α-alumina, antimony incorporated on the aluminum sublattice, charge -2, atom: Al with 6 O at 1.88 to 2.21 Å, 2.7 Å from the defect | r2SCAN ΔSCF (remark: such values missed their lab check, which had only other elements) | Al 2p initial-state CLS vs. defect-free bulk: -0.45 eV